With harmonic transition-state theory on r2SCAN+rVV10//rev-vdW-DF2, we obtain for the formation of one Zn adatom and one surface-bound acac ligand from Zn(acac) adsorbed on Mo(110) (acac: acetylacetonate) (remark: the same calculation in rev-vdW-DF2 missed its lab check on barriers; no saddle, as the path falls straight to the products; a reactant or product has no intact minimum) a log10 of the backward rate constant in s⁻¹ (300 °C, per site at unit coverages) of 9.7.
Calculations on CH3CH2CHC_ad → CH3CHCHC_ad + H_ad on the (010) facet of ScSi terminated by both Sc and Si (axis lengths c < a < b) with r2SCAN+rVV10//rev-vdW-DF2 (remark: not checked against measurements; the program warned about an electronic state) yield a reaction energy (each species adsorbed separately) of -0.02 eV.
With HSE06, we obtain for H incorporated on the Se sublattice in zinc-blende ZnSe a distance from the H atom to its nearest neighbour, Zn (charge +1) of 1.81 Å and a displacement of the H atom from the lattice site (charge +1) of 0.80 Å.
Calculations on Ta on Al's site in wurtzite AlN (space group P63mc) (neutral, 2 unpaired electrons, 1e20 defects/cm³) with PBEsol (partly with r2SCAN force constants) + T-matrix and Boltzmann transport (remark: the same calculation in r2SCAN missed its lab check; leaves out scattering by the defect's spin or reorientation) yield a mean phonon-defect scattering rate (2 THz) of 13 ns⁻¹, a mean phonon-defect scattering rate (3 THz) of 460 ns⁻¹, a mean phonon-defect scattering rate (4 THz) of 270 ns⁻¹, a mean phonon-defect scattering rate (6 THz) of 130 ns⁻¹, a mean phonon-defect scattering rate (8 THz) of 110 ns⁻¹ and a mean phonon-defect scattering rate (12 THz) of 99 ns⁻¹.
Calculations on an O vacancy (charge +1; the missing O was bonded to 3 Ga; nearest metals Ga at 1.7 Å, Ga at 1.9 Å, Ga at 2.3 Å, In at 3.5 Å and Ga at 3.7 Å) in amorphous In-Ga oxide (In:Ga = 1:5) with LAK on r2SCAN geometries (remark: not checked against measurements; a learned potential made the glass; this form is never the stable one in HSE06) yield a standard deviation of the whole ESR pattern from In, Ga and H hyperfine splittings of 53.9 mT, a standard deviation of the whole ESR pattern from In, Ga and H hyperfine splittings (without the nucleus that adds most) of 22.5 mT and a participation ratio of the spin (as a share of a cell of about 180 atoms) of 0.043.
Calculations on an ordered substitutional alloy with Al occupying 1/4 of the Ga sites in GaN (gallium nitride) (space group P6_3mc, #186) (wurtzite phase, neutral P3m1 Ga3AlN4 cell with complete (0001) layers of Al, sheared on the (10-10) plane in the [-12-10] direction, remaining stresses relaxed to zero) with HSE06 on r2SCAN geometries (remark: not checked against measurements; earlier instabilities weren't tested) yield an ideal shear strength (estimated at r2SCAN's peak strain) of 20.7 GPa.
With r2SCAN with HSE06 band edges, we obtain for P at an interstitial site in YAG (YAG) (space group Ia-3d, #230) (remark: a lower state may be missing; such peaks were too low in GaN) an emission peak if radiative (hole capture at charge -1) of 2.89 eV.
With PBEsol ΔSCF on r2SCAN+rVV10 geometries, we obtain for an N atom (in C4H13N2Si; bonded to 2 C and Si; one of 2 alike) of reacted SiH(NMe2)3 (split into C4H13N2Si (on O) and C2H6N (on Si)) on dehydrated a-SiO2 surface carrying free OH groups (1.4 per nm²) alongside strained, exposed Si atoms (coverage = 0.69/nm2) (remark: not checked against measurements; one small patch, and a learned potential made the glass; the surface is metastable, as it has a lower form; other products may be lower) a core-level N 1s binding-energy shift (relative to N bonded to 2 C and Si in gaseous SiH(NMe2)3) of 0.37 eV.
With PW6B95-D3(BJ)//ωB97X-D3(BJ), we obtain for the vapor-phase abstraction reaction of SiF4 with hydrogen atoms producing SiF3 and HF (remark: the same calculation in ωB97M-V missed its lab check on activation energies) an activation enthalpy at 298 K (from separated reactants, doublet path) of 173.0 kJ/mol.
With transition-state theory on r2SCAN+rVV10, we obtain for HfCl4 adsorbed on a full inhibitor layer of butanethiol (bound by BuSH + OH* → C4H9S* + H2O; 3.0 per nm²), less one molecule per cell, on hydroxylated m-ZrO2(-111) with 4.5 bridging OH/nm² (1.33 nm² supercell) (remark: not checked against measurements; with estimated vibrations) a Arrhenius activation energy of molecular desorption (250 °C) of 2.66 eV, a log10 of the prefactor of molecular desorption in s⁻¹ (250 °C) of 17.3, a log10 of the rate constant of molecular desorption in s⁻¹ (150 °C) of -14.4, a log10 of the rate constant of molecular desorption in s⁻¹ (250 °C) of -8.3 and a log10 of the rate constant of molecular desorption in s⁻¹ (350 °C) of -4.2.
Calculations on In2O3 (Ia-3) at a substitutional Hf doping level of 1.9×10²¹/cm³ (6.25% of In positions) (neutral dopant in a periodic supercell, site coordinated by 6 O, undoped r2SCAN lattice parameters, site symmetry 2, without SOC) with r²SCAN (remark: not checked against measurements; another form is close in energy, and other methods may prefer it) yield a band velocity relative to the undoped band's (corrected for the array's band folding, at the Fermi surface) of 0.96, a spectral weight kept by the unfolded band (at the Fermi surface) of 95 %, a share of the band on Hf (at the Fermi surface) of 1.8 % and a share of the band on the replaced atom before doping (at the Fermi surface) of 3.4 %.
Calculations on an O atom (bonded to 2 In and 1 Ga at 1.84 to 2.34 Å) in low-density non-crystalline InGaZnO4 (mass density 5.53 g/cm³) (quenched, defect-free, sample ID 5) with HSE06 on r2SCAN geometries (remark: such values missed their lab check; a learned potential made the glass) yield a quadrupole coupling C_Q of ¹⁷O of 6.20 MHz.
Calculations on a surface step running in the [010] direction on the (100) facet with aluminum termination of cubic RuAl (ruthenium aluminide) (space group Pm-3m, #221) (vicinal (401), terrace width = 11.9 Å, step height = 1 layer, unreconstructed, minimum-energy edge termination (PBEsol, midpoint μ), CN_min = 6 (Al), Al excess vs bulk + terraces = 0.5 atoms/period) with RPBE on rescaled PBEsol geometries (remark: such dipoles came out smaller than the few measured ones) yield a step dipole moment per period (positive if it lowers the work function) of -0.473 D.
With LAK + Boltzmann transport with a constant mean free path, we obtain for D8m pentatungsten trisilicide (r2SCAN-relaxed structure) (remark: the same calculation in r2SCAN missed its lab check; a component's sign depends on the scattering that is assumed) an ordinary weak-field Hall coefficient at 295 K (negative if electron-like) (field along a) of -4.55 ×10⁻¹⁰ m³/C, an ordinary weak-field Hall coefficient at 295 K (negative if electron-like) (field along c) of -0.768 ×10⁻¹⁰ m³/C and an ordinary weak-field Hall coefficient at 295 K (negative if electron-like) (averaged over directions) of -3.29 ×10⁻¹⁰ m³/C.
Calculations on an O atom (bonded to 4 In; to 3 In without the defect; 2.76 Å from the defect) at interstitial H (charge +1; as a hydroxyl; nearest metals Zn at 2.2 Å, Zn at 2.3 Å, In at 2.7 Å, In at 2.7 Å and In at 2.8 Å) in amorphous In-Ga-Zn oxide (In:Ga:Zn = 4:1:1) with r²SCAN (remark: not checked against measurements; a learned potential made the glass; includes a lasting rearrangement of the glass; without the cell's charged background, about 0.2 eV higher per unit of positive charge; with the core hole its sign may differ) yield an initial-state O 1s binding-energy shift (relative to its element's mean in the defect-free film) of 0.09 eV and an initial-state O 1s binding-energy shift (relative to the same atom without the defect) of 0.78 eV.
Calculations on gas-phase InH2(NH2) fragmenting into InH(NH2) and atomic hydrogen with ωB97M-V//ωB97X-D3(BJ) (remark: not checked against measurements) yield a bond dissociation energy at 0 K of 3.10 eV.
With r2SCAN on HSE06 geometries, we obtain for C incorporated on the O sublattice paired with a missing O atom in monoclinic HfZrO4 (HZO) (space group Pc, #7) (polar orthorhombic phase, Hf and Zr in alternate (001) planes, charge -1, spin 1/2, on the O site with 1 Hf and 2 Zr at a mean 2.11 Å and the O site with 2 Hf and 2 Zr at a mean 2.19 Å, about C1 symmetry) (remark: this charge is never the stable one) a net spin on all the C atoms of 0.06 electrons, a net spin on all the Hf atoms of 0.18 electrons, a net spin on all the O atoms of 0.28 electrons and a net spin on all the Zr atoms of 0.48 electrons.
With LDA, we obtain for wurtzite Ga0.75Sc0.25N with La on 2.08% of the cation sites (stress-free, one quasi-random Ga35Sc12LaN48 cell, single domain) (remark: not checked against measurements) an elastic constant C11 of 291 GPa, an elastic constant C12 of 144 GPa, an elastic constant C13 of 123 GPa, an elastic constant C33 of 259 GPa and an elastic constant C44 of 74 GPa.
With HSE06 on r2SCAN geometries, we obtain for an In atom (bonded to 6 O at 2.07 to 2.60 Å) in a-InGaO (In:Ga = 3:1) (quenched, defect-free, sample ID 3) (remark: such values missed their lab check, which had only other elements; a learned potential made the glass) a quadrupole coupling C_Q of ¹¹⁵In of 244 MHz.
With optB88-vdW//rev-vdW-DF2, we obtain for the reaction 2 Co(CH2CHCH2)(CO)3(g) + 1/2 Si2Cl6(g) + 5/2 H2(g) → Co2Si(s) + 3/2 CH3CHCH2(g) + 3/4 C2H4(g) + 6 CO(g) + 3 HCl(g) (remark: this method missed its lab check, putting depositions too far uphill) an electronic reaction energy of 5.41 eV, a reaction free energy with each gas at 1 bar (200 °C) of 0.70 eV, a reaction free energy with each gas at 1 bar (300 °C) of -0.23 eV and a reaction free energy with each gas at 1 bar (400 °C) of -1.14 eV.
Calculations on an O atom (bonded to 2 Ga; 2.83 Å from the defect) at interstitial H (charge -1; as a hydroxyl; nearest metals Ga at 2.3 Å, In at 2.5 Å, In at 2.8 Å, In at 3.1 Å and In at 3.4 Å) in a-InGaO (In:Ga = 1:1) with LAK on r2SCAN geometries (remark: such values missed their lab check; a learned potential made the glass; metals trap two of the electrons, and in HSE06 such forms are almost never as stable as charge +1; includes a lasting rearrangement of the glass; the sign means little, as η is near 1) yield a quadrupole coupling C_Q of ¹⁷O of 4.87 MHz.
Calculations on the first-order saddle point along the gas-phase abstraction path from MoOCl4 + CH3 to MoOCl3 + CH3Cl (reaction path with 2S+1 = 2) with ωB97X-D3(BJ) yield a magnitude of the imaginary frequency of 80 cm-1, a total Hirshfeld charge on the first reactant's atoms of -0.04 e and a net spin population on the first reactant's atoms of 0.12.
With HSE06, we obtain for F incorporated on the O sublattice paired with Li incorporated on the Ga sublattice in β-gallium oxide (most favourable atomic arrangement for each defect charge) (remark: not checked against measurements) a relaxation volume (charge -1, Fermi level at the valence band top) of 0.6 Å³, a relaxation volume (charge -1, Fermi level at the conduction band bottom) of -6.8 Å³, a slope of the formation energy with tensile biaxial strain in the (001) plane (charge -1, Fermi level at the valence band top) of -4 meV/% and a slope of the formation energy with tensile strain under uniaxial stress along [100] (charge -1, Fermi level at the valence band top) of 3 meV/%.
Calculations on the short-circuited Ag/PbZr0.5Ti0.5O3/Ag heterostructure (tetragonal P4mm film, all layers (001)-oriented) (17 cation planes thick, ending in PbO, ordered alloy, fcc Ag strained to fit the film, single domain) with LDA on r2SCAN+rVV10 geometries (remark: the same calculation in HSE06 missed its lab check; an interface reacted) yield an electron barrier (interface that the polarization points away from) of 1.28 eV, an electron barrier (interface that the polarization points toward) of 0.92 eV, a hole barrier (interface that the polarization points away from) of 1.05 eV and a hole barrier (interface that the polarization points toward) of 1.41 eV.
Calculations on Ca/Ti co-substituted wurtzite GaN with cation-site fractions of 16.7% Ca and 16.7% Ti (σ = 0, single SQS configuration, Ga32Ca8Ti8N48) with r²SCAN (remark: not checked against measurements) yield a longitudinal sound speed along c at open circuit of 7.05 km/s.
Calculations on interstitial Ga in zinc-blende GaP (space group F-43m) (charge +2, spin 1/2, about Td symmetry, nucleus: Ga with 4 P at 2.41 Å and 6 Ga at 2.87 Å, part of the defect and with the most spin) with r2SCAN on HSE06 geometries (remark: the isotropic part lacks core polarization; in a test radical the isotropic part was over 25% off the all-electron value) yield an isotropic ⁶⁹Ga hyperfine coupling a of 4144 MHz and an axial ⁶⁹Ga hyperfine coupling b (A∥ = a + 2b) of 0.00 MHz.
With detailed balance with unit sticking on optB88-vdW//rev-vdW-DF2, we obtain for chd adsorbed on Si-terminated Mo3Si(110) (chd: 1,3-cyclohexadiene) (remark: the same calculation in rev-vdW-DF2 missed its lab check on binding energies) a log10 of the desorption rate constant in s⁻¹ (200 °C) of 3.9, a log10 of the desorption rate constant in s⁻¹ (300 °C) of 6.4 and a log10 of the desorption rate constant in s⁻¹ (400 °C) of 8.1.
Calculations on an isolated Pt⁰–Hg⁰ atom pair (lowest electronic state found, relative to the separated-atom limit) with scalar-relativistic LDA (remark: not checked against measurements; lacks spin-orbit coupling, which matters here) yield an interaction energy (2 Å apart) of 1.426 eV, an interaction energy (2.2 Å apart) of -0.955 eV and an interaction energy (2.4 Å apart) of -1.571 eV.
With ωB97X-D3(BJ), we obtain for gaseous Mo(iPrCp)2 (name: bis(isopropylcyclopentadienyl)molybdenum) a Hirshfeld charge on the Mo atom of 0.36 e, a Hirshfeld charge on each isopropylcyclopentadienyl ligand of -0.18 e, a Hirshfeld spin population on the Mo atom of 1.64 and a Hirshfeld spin population on each isopropylcyclopentadienyl ligand of 0.18.
Calculations on tetragonal LuNi2Ge2 (space group I4/mmm, #139) with RPBE + Boltzmann transport (remark: the same calculation in r2SCAN missed its lab check) yield an electron mean free path at 295 K, as ρλ over the phonon-limited resistivity (along a) of 3.80 nm, an electron mean free path at 295 K, as ρλ over the phonon-limited resistivity (along c) of 5.20 nm, a current-weighted electron mean free path at 295 K (along a) of 4.83 nm and a current-weighted electron mean free path at 295 K (along c) of 5.82 nm.
Calculations on atomic F adsorbed on bare amorphous HfO2 (coverage 0.84 per nm²) with RPBE-D3//r2SCAN+rVV10 (remark: not checked against measurements; one small patch, and a learned potential made the glass) yield an adsorption energy (negative if bound) of -3.04 eV and an adsorption energy (against half a free F2 molecule) of -2.06 eV.
Calculations on H loss from adsorbed CH3NCH to give CH3NC* and H* on β-Mo2N(001) with Mo/N termination with optB88-vdW//rev-vdW-DF2 (remark: not checked against measurements) yield a reaction energy (each species adsorbed separately) of 0.11 eV.